Calculated properties

compound, symmetry, functional, average volume per atom [Å³/atom]
D022 TiAl3, -, PBEsol, 15.6
HLuO2, Pmn21, PBEsol, 10.7